With r2SCAN+rVV10, we obtain for a 6-atom Co cluster on bare rutile TiO2(110) (lowest heaped or upright form) (remark: depends on the slab's thickness) a shortest Co-Co bond length in the cluster of 2.27 angstrom, a distance to the nearest surface O atom of 1.98 angstrom, a net Bader charge of the cluster of 2.05 e, a net Hirshfeld spin moment of the cluster of 12.2 Bohr magnetons and an adhesion energy from a single-point free-cluster reference at the supported geometry (positive if bound) of 7.42 eV. With rev-vdW-DF2, we obtain for an ordered monolayer of the phosphonic acid C11H25O4P (R-PO(OH)2 → RPO3H* + ½ H2, R = 11-hydroxyundecyl) on bare Au(111) (3.43 molecules per nm², 1 per cell) (remark: this kind of calculation missed its lab check; such changes were mostly too negative; without the herringbone reconstruction) a work function shift ΔΦ on coating of 0.09 eV. Calculations on the etch step (*Si)3Si• + ClF3(g) → (*Si)3SiF + ClF2(g) (the dangling bond taking F from ClF3) on (111)-oriented silicon in which every top surface atom carries one H atom (1.15 nm² supercell) with HSE06-D3(BJ)//r2SCAN+rVV10 (remark: not checked against measurements; a structure isn't fully relaxed; other bonds change too) yield a ΔE_rxn with reactants and products at infinite separation of -3.64 eV. Calculations on α-In2Se3-type Al2Se2Te QL, atomic order Se-Al-Se-Al-Te (bottom first) (optimized from a polar initial structure, lower metal tetrahedrally and upper metal octahedrally coordinated) with r2SCAN+rVV10 (remark: not checked against measurements) yield a vertical centre-to-centre distance between the highest and lowest atoms of 6.34 angstrom, an out-of-plane offset of the central anion from the metals' mean height, positive upward of 0.383 angstrom, a 2D sheet polarization normal to the plane (positive toward the top) of -13.98 pC/m and a vacuum-to-vacuum electrostatic potential step (top minus bottom) of -1.579 V. With PBEsol on r2SCAN geometries, we obtain for Zn on Ti's site in amorphous TiSi (mean over sites) (remark: not checked against measurements; a learned potential made the glass) an E_sub (vs. bulk Zn and bulk Ti) of 1.37 eV. Calculations on a palladium-for-gallium substitution (Pd_Ga) in wurtzite gallium nitride (No. 186) (charge q = 0, 2S = 3, n_def = 1×10²⁰ cm⁻³, T = 300 K, BTE-RTA) with HSE06 (partly with r2SCAN force constants) + T-matrix and Boltzmann transport (remark: the same calculation in r2SCAN missed its lab check; leaves out scattering by the defect's spin or reorientation) yield a phonon frequency at 50% cumulative lattice thermal conductivity of 2.1 THz and a phonon MFP Λ at κ_cum/κ_L = 50% of 910 nm. With DFT-r2SCAN, we obtain for a Ga atom (bonded to 4 O; 2.42 Å from the defect) at interstitial H (charge -1; as a hydroxyl; nearest metals Zn at 2.4 Å, Ga at 2.4 Å, Zn at 2.4 Å, Zn at 2.7 Å and Ga at 3.1 Å) in non-crystalline In–Ga–Zn oxide with [In]:[Ga]:[Zn] = 2:1:3 (remark: such values missed their lab check; a learned potential made the glass; it may ionize in a larger cell; metals trap two of the electrons, and in HSE06 such forms are almost never as stable as charge +1) a ⁷¹Ga NMR quadrupolar coupling parameter C_Q of 24.6 MHz and an EFG asymmetry parameter η of 0.85. With HSE06 on r2SCAN geometries, we obtain for In2O3 (Ia-3) with I on 4.17% of the O sites (1.9×10²¹ cm⁻³) (periodic array of neutral dopants, at the undoped r2SCAN lattice, no spin-orbit coupling) (remark: not checked against measurements) a theoretical band centre of the second-lowest impurity band in the band gap above the VBM of 0.74 eV, a theoretical lower edge of the second-lowest in-gap impurity band relative to the valence band maximum of 0.72 eV, a theoretical E_top of the second-lowest in-gap impurity band − E_VBM of 0.76 eV, a filled fraction of the second-lowest in-gap dopant band of 100 %, an I site projection of the second-lowest in-gap defect band of 29 % and a localization on the atoms neighbouring I of the second-lowest in-gap impurity band of 4 %. With DFT-r2SCAN, we obtain for an In atom (bonded to 5 O; 3.77 Å from the defect) (the lower in shift of 2 such) at interstitial H (charge -1; as H on metal; nearest metals Ga at 1.6 Å, In at 2.0 Å, Zn at 3.0 Å, Ga at 3.1 Å and In at 3.5 Å) in non-crystalline In–Ga–Zn oxide with [In]:[Ga]:[Zn] = 2:3:1 (remark: not checked against measurements; a learned potential made the glass; usually not the lowest form at this charge; includes a lasting rearrangement of the glass; without the cell's charged background, about 0.2 eV higher per unit of positive charge; with the core hole its sign may differ) an initial-state In 1s core-level binding energy shift relative to the In average in the defect-free film of -0.16 eV and an initial-state chemical shift of the In 1s XPS binding energy from the same atom's defect-free value of 0.04 eV. With DFT-HSE06, we obtain for Al on Si's site next to B on C's site in 4H-SiC (P63mc) (in its lowest form at each charge) (remark: not checked against measurements) a relaxation volume at charge +4, Fermi level at the top of the valence band of 0.4 Å3, a V_rel (q = +4, E_F = CBM) of 1.9 Å3, a dE_f/dε_∥ ((001) biaxial strain, tension positive, charge state +4, E_F = E_VBM) of -137 meV/% and a strain derivative of the defect formation energy under uniaxial tension along [100], charge state +4, Fermi level at the VBM of -54 meV/%. With r2SCAN ΔSCF on r2SCAN+rVV10 geometries, we obtain for a surface O atom (bonded to H and Zn; accepting an H bond from O; 0.6 Å above the adsorbate-free surface's top heavy atom) beside reacted B2H6 (rearranged) on hydroxylated wurtzite ZnO(0001) surface with 5.6 OH per nm² in bridge sites (adsorbate coverage of 0.92 per nm²) (remark: its lab check passed, but had no case like this; the slab has an unscreened polarization field; the slab's own field lowers the top's lines by roughly 0.2 eV against the substrate's; other products may be lower) an O 1s binding energy (referenced to the vacuum level of the adsorbate-free surface, calibrated to one measured line) of 534.39 eV, an O 1s core-level shift with respect to the substrate line of 1.11 eV and a ΔBE_initial(O 1s) vs. substrate peak of -0.30 eV. With r2SCAN-D4/SMD//B3LYP-D4, we obtain for aqueous-phase Si–O bond scission in the SiO2 cluster model Si(OH)F2-OSiH3 by HF in the presence of H3PO4 (extra explicit H2O: 3, etchant: 1 mol/L, preassociated, mechanism: associative) (remark: this method missed its lab check) a relative Gibbs energy of TS2 (hydrogen transfer, 25 °C, separated reactants as zero) of 29.5 kJ mol⁻¹ and a free energy of intermediate 2 (an adduct) with respect to the isolated reactants at 25 °C of 31.5 kJ mol⁻¹. With DFT-HSE06, we obtain for a technetium-for-silicon substitution (Tc_Si) in β-silicon nitride (No. 176) (charge +1, spin 1, about Cs symmetry, nucleus: N with 2 Si at 1.73 to 1.75 Å and 1 Tc at 1.88 Å, 1.88 Å from the atom with the most spin, mean of 2 alike) a site-projected net spin of p character (PAW sphere) of 0.073 electrons. Calculations on Hf-substituted wurtzite ZnO (cation-site fraction 4.17%) with compensating cation vacancies (cation-site fraction 4.17%) (zero stress, one Zn44Hf2O48 SQS supercell, coherent switching path through the planar layered-hexagonal structure) with DFT-PBEsol (remark: the same calculation in r2SCAN+rVV10 missed its lab check; real films switch at far lower fields) yield an intrinsic coercive field from the maximum slope of the switching path, forward of 12.9 MV/cm and an intrinsic coercive field from max. dE/dP along the path, backward switching of 13.0 MV/cm. Calculations on the reaction Y(OCH3)3* → Y vacancy + Y(OCH3)3(g) at a top Y atom (originally bonded to 3 O and 3 F) on fluorinated bixbyite Y2O3(111) with 3.1 F/nm² (surface unit cell of 1.94 nm²) with HSE06-D3(BJ)//r2SCAN+rVV10 (remark: not checked against measurements) yield an energy to desorb the etch product of 8.77 eV. With DFT-r2SCAN, we obtain for an O atom (bonded to 1 In and 3 Zn; 3.44 Å from the defect) at an O vacancy with one H 2.7 Å away (charge -1; as H on metal; the missing O was bonded to 4 Zn; the metals nearest to the vacant site are Zn at 1.6 Å, Zn at 1.7 Å, Zn at 1.7 Å, Zn at 2.8 Å and Zn at 3.1 Å) in amorphous In-Zn oxide (In:Zn = 1:5) (remark: not checked against measurements; a learned potential made the glass; metals trap two of the electrons, and in HSE06 such forms are almost never as stable as charge +1; without the cell's charged background, about 0.2 eV higher per unit of positive charge; with the core hole its sign may differ) an initial-state O 1s core-level binding energy shift relative to the O average in the defect-free film of -0.08 eV and an initial-state chemical shift of the O 1s XPS binding energy from the same atom's defect-free value of -0.03 eV.